Computed values

r2SCAN gives Cs2SXe6 (#225) a volume of 63 Å³ per atom.